{"compound": "CaYNi2", "space_group": "R3m", "method": "r2SCAN+rVV10", "wavelength (dip in reflectance) [nm]": 540, "reflectance (dip in reflectance) [%]": 46}
{"compound": "Li3Sc2VO6", "space_group": "P-1", "method": "r2SCAN+U", "formation energy [eV per atom]": -3.00}
{"compound": "K3Pb4Cl12", "space_group": "Im-3", "method": "r2SCAN+rVV10", "nearest neighbours (Pb–Cl) [Å]": 2.80, "nearest neighbours (K–Cl) [Å]": 3.13}
{"compound": "tin difluoride", "space_group": "C2/m", "method": "r2SCAN+rVV10", "field gradient Vzz (Sn) [×10²¹ V/m²]": -22.1, "field gradient's asymmetry (Sn)": 0.13}